Calculated properties

At the PW6B95-D3(BJ)//ωB97X-D3(BJ) level, the gas-phase reaction WF6 + Si(NH2)4 → W(NH2)F5 + SiF(NH2)3 (second reactant: a molecular model of an amino group; surface modeled: silicon nitride) (remark: not checked against measurements) shows an enthalpy change from reactants to products at 298 K of -52.9 kJ mol⁻¹.
At the RPBE//PBE0-D3(BJ) level, the gas-phase reaction WOI3 → WI3 + O (remark: not checked against measurements) shows a molar enthalpy of reaction at 298 K of 691.2 kJ mol⁻¹.
At the r2SCAN-D4//ωB97X-D3(BJ) level, the gas-phase ligand exchange Al(N(CH3)2)3 + BH3 → AlH(N(CH3)2)2 + BH2N(CH3)2 (remark: not checked against measurements) shows an enthalpy change from reactants to products at 298 K of -93.5 kJ mol⁻¹.
According to ωB97M-V//ωB97X-D3(BJ), MoO₂I₂ + SiF₂ → MoO₂(SiF₂I)I (insertion, gas phase) (remark: this method missed its lab check on transition metals' reaction enthalpies; a species has a lower, rearranged form) has an enthalpy change from reactants to products at 298 K of -79.4 kJ mol⁻¹, a ΔG_rxn (100 °C, 1 bar) of -20.2 kJ mol⁻¹, a ΔG_rxn (200 °C, 1 bar) of -3.4 kJ mol⁻¹, a ΔG_rxn (300 °C, 1 bar) of 13.3 kJ mol⁻¹ and a ΔG_rxn (400 °C, 1 bar) of 29.9 kJ mol⁻¹.
At the optB88-vdW//PBE0-D3(BJ) level, the gas-phase reaction Ru(PhEt)(chd) → Ru(PhEt) + chd (PhEt: ethylbenzene, chd: 1,3-cyclohexadiene) (remark: not checked against measurements) shows a molar enthalpy of reaction at 298 K of 359.3 kJ mol⁻¹.
According to ωB97M-V//PBE0-D3(BJ), the gas-phase reaction Ru(CH3)Cp(CO)2 → Ru(CH3)Cp(CO) + CO (remark: this method missed its lab check) has a molar enthalpy of reaction at 298 K of 193.3 kJ mol⁻¹.
According to PW6B95-D3(BJ)//ωB97X-D3(BJ), the gas-phase insertion IrF6 + SiCl2 → Ir(SiCl2F)F5 (remark: the same calculation in ωB97M-V missed its lab check on transition metals' reaction enthalpies; a species has a lower, rearranged form; strong spin-orbit coupling is left out) has an enthalpy change from reactants to products at 298 K of -320.0 kJ mol⁻¹.
At the ωB97M-V//ωB97X-D3(BJ) level, the gas-phase formation of Ga(CH₃)₂Cl and BCl₂CH₃ from Ga(CH₃)₃ and BCl₃ via ligand exchange (remark: not checked against measurements) shows an enthalpy change from reactants to products at 298 K of -91.7 kJ mol⁻¹, a ΔG_rxn (100 °C, 1 bar) of -96.3 kJ mol⁻¹, a ΔG_rxn (200 °C, 1 bar) of -97.5 kJ mol⁻¹, a ΔG_rxn (300 °C, 1 bar) of -98.5 kJ mol⁻¹ and a ΔG_rxn (400 °C, 1 bar) of -99.6 kJ mol⁻¹.
According to CCSD(T)//ωB97X-D3(BJ), the gas-phase protolysis Si(CH3)3(N(CH3)2) + HCl → SiCl(CH3)3 + HN(CH3)2 has an enthalpy change from reactants to products at 298 K of -51.6 kJ mol⁻¹.
According to ωB97M(2)//PBE0-D3(BJ), the gas-phase reaction Zn(NEt2)2 + NH3 → Zn(NH2)(NEt2) + HNEt2 (remark: not checked against measurements) has a reaction enthalpy change, ΔH_rxn (298 K) of 5.1 kJ mol⁻¹.
At the r2SCAN-D4//PBE0-D3(BJ) level, the gas-phase reaction InCl2(NEtMe) → InCl2(NHMe) + C2H4 (remark: not checked against measurements) shows a reaction enthalpy change, ΔH_rxn (298 K) of 87.9 kJ mol⁻¹.
At the ωB97M-V//PBE0-D3(BJ) level, the gas-phase reaction GaH2(NH2) → GaH + NH3 (remark: not checked against measurements) shows a reaction enthalpy change, ΔH_rxn (298 K) of 107.4 kJ mol⁻¹, a reaction Gibbs free energy at 298 K and 1 bar of 69 kJ mol⁻¹, a reaction Gibbs free energy at 500 K and 1 bar of 43 kJ mol⁻¹ and a reaction Gibbs free energy at 700 K and 1 bar of 19 kJ mol⁻¹.
At the PW6B95-D3(BJ)//ωB97X-D3(BJ) level, the gas-phase ligand exchange Rh(acac)(cod) + Zn(C2H5)2 → Rh(C2H5)(cod) + Zn(C2H5)(acac) (acac: acetylacetonate, cod: 1,5-cyclooctadiene) (remark: not checked against measurements) shows an enthalpy change from reactants to products at 298 K of 22.0 kJ mol⁻¹.
At the r2SCAN-D4//ωB97X-D3(BJ) level, the gas-phase oxidative addition Rh(C2H4)Cp + H2 → RhH2(C2H4)Cp (remark: the same calculation in ωB97M-V missed its lab check on transition metals' reaction enthalpies) shows an enthalpy change from reactants to products at 298 K of -129.0 kJ mol⁻¹.
At the r2SCAN-D4//PBE0-D3(BJ) level, the gas-phase reaction RhCl(cod) + SiH4 → RhH(cod) + SiH3Cl (cod: 1,5-cyclooctadiene) (remark: not checked against measurements) shows a reaction enthalpy change, ΔH_rxn (298 K) of 56.5 kJ mol⁻¹.
At the ωB97M-V//PBE0-D3(BJ) level, the gas-phase reaction SbH2(NHMe) → SbH + MeNH2 (remark: not checked against measurements) shows a reaction enthalpy change, ΔH_rxn (298 K) of 73.1 kJ mol⁻¹, a reaction Gibbs free energy at 298 K and 1 bar of 33 kJ mol⁻¹, a reaction Gibbs free energy at 500 K and 1 bar of 5 kJ mol⁻¹ and a reaction Gibbs free energy at 700 K and 1 bar of -21 kJ mol⁻¹.
According to ωB97M-V//ωB97X-D3(BJ), the gas-phase ligand exchange WCl6 + SiH3N(CH3)2 → W(N(CH3)2)Cl5 + SiH3Cl (remark: not checked against measurements) has an enthalpy change from reactants to products at 298 K of -82.8 kJ mol⁻¹, a ΔG_rxn (100 °C, 1 bar) of -87.6 kJ mol⁻¹, a ΔG_rxn (200 °C, 1 bar) of -88.6 kJ mol⁻¹, a ΔG_rxn (300 °C, 1 bar) of -89.6 kJ mol⁻¹ and a ΔG_rxn (400 °C, 1 bar) of -90.6 kJ mol⁻¹.
According to ωB97M-V//ωB97X-D3(BJ), AlH(CH₃)₂ + SiF₂ → Al(SiHF₂)(CH₃)₂ (insertion, gas phase) has an enthalpy change from reactants to products at 298 K of -101.8 kJ mol⁻¹, a ΔG_rxn (100 °C, 1 bar) of -45.9 kJ mol⁻¹, a ΔG_rxn (200 °C, 1 bar) of -30.1 kJ mol⁻¹, a ΔG_rxn (300 °C, 1 bar) of -14.3 kJ mol⁻¹ and a ΔG_rxn (400 °C, 1 bar) of 1.4 kJ mol⁻¹.
At the PBE0-D3(BJ) level, the gas-phase reaction Ru(acac)2(CO)2 → Ru(acac)(CO)2 + acac (acac: acetylacetonate) (remark: not checked against measurements) shows a molar enthalpy of reaction at 298 K of 295.5 kJ mol⁻¹ and a ΔrS(298 K, 1 bar) of 227 J/(mol K).
At the PBE0-D3(BJ)//ωB97X-D3(BJ) level, the gas-phase protolysis IrCp(CO)2 + HCOOH → Ir(HCOO)(CO)2 + CpH (remark: the same calculation in ωB97M-V missed its lab check on transition metals' reaction enthalpies) shows an enthalpy change from reactants to products at 298 K of 71.3 kJ mol⁻¹.
According to PBE0-D3(BJ)//ωB97X-D3(BJ), the reaction of SnCl₄ with HI to form SnCl₃I and HCl in the gas phase has an enthalpy change from reactants to products at 298 K of -26.1 kJ mol⁻¹.
At the ωB97M(2)//PBE0-D3(BJ) level, the gas-phase reaction RhCl(CO)2 → Rh(CO)2 + Cl (remark: not checked against measurements) shows a molar enthalpy of reaction at 298 K of 370.5 kJ mol⁻¹.
At the r2SCAN+rVV10//PBE0-D3(BJ) level, the gas-phase reaction AlHI2 → AlHI + I (remark: not checked against measurements) shows a molar enthalpy of reaction at 298 K of 327.0 kJ mol⁻¹.
At the ωB97M(2)//PBE0-D3(BJ) level, the gas-phase reaction Ti(tBu)(NMe2)3 → TiH(NMe2)3 + Me2C=CH2 (remark: not checked against measurements) shows a reaction enthalpy change, ΔH_rxn (298 K) of 93.1 kJ mol⁻¹.
At the ωB97M(2)//PBE0-D3(BJ) level, the gas-phase reaction SbI3 + H2O → SbI2(OH) + HI (remark: not checked against measurements) shows a reaction enthalpy change, ΔH_rxn (298 K) of 64.2 kJ mol⁻¹.
According to CCSD(T)//PBE0-D3(BJ), the gas-phase reaction BiH2(SiH3) → BiH + SiH4 (remark: not checked against measurements; spin-orbit coupling is treated only roughly) has a reaction enthalpy change, ΔH_rxn (298 K) of 35.7 kJ mol⁻¹.
According to r2SCAN-D4//PBE0-D3(BJ), the gas-phase reaction NiCp(NO) → NiCp + NO (remark: not checked against measurements; the program warned about an electronic state) has a molar enthalpy of reaction at 298 K of 381.1 kJ mol⁻¹.
According to PBE0-D3(BJ), the gas-phase reaction ZrCp(NMe2)3 + HF → ZrF(NMe2)3 + CpH (remark: not checked against measurements) has a reaction enthalpy change, ΔH_rxn (298 K) of -31.8 kJ mol⁻¹ and an entropy change of the reaction at 298 K and 1 bar of 46 J/(mol K).
According to CCSD(T)//PBE0-D3(BJ), the gas-phase reaction RuF5 + H2 → RuHF4 + HF (remark: not checked against measurements) has a reaction enthalpy change, ΔH_rxn (298 K) of -111.4 kJ mol⁻¹.
At the ωB97M-V//PBE0-D3(BJ) level, the gas-phase reaction BMe2(NEtMe) → BHMe2 + MeN=CHMe (remark: not checked against measurements) shows a reaction enthalpy change, ΔH_rxn (298 K) of 207.9 kJ mol⁻¹, a reaction Gibbs free energy at 298 K and 1 bar of 155 kJ mol⁻¹, a reaction Gibbs free energy at 500 K and 1 bar of 117 kJ mol⁻¹ and a reaction Gibbs free energy at 700 K and 1 bar of 80 kJ mol⁻¹.
According to PW6B95-D3(BJ)//ωB97X-D3(BJ), the gas-phase reaction Hf(CH3O)(MeCp)2(CH3) + C6H5OH → Hf(OC6H5)(MeCp)2(CH3) + CH3OH (second reactant: a molecular model of a phenolic hydroxyl; surface modeled: an oxidised carbon mask, or a resist) (remark: not checked against measurements) has an enthalpy change from reactants to products at 298 K of -16.2 kJ mol⁻¹.
At the PBE0-D3(BJ) level, the gas-phase reaction Mo(NtBu)2(OtBu)2 → Mo(NtBu)2(OH)(OtBu) + Me2C=CH2 (remark: not checked against measurements) shows a reaction enthalpy change, ΔH_rxn (298 K) of 81.8 kJ mol⁻¹ and an entropy change of the reaction at 298 K and 1 bar of 200 J/(mol K).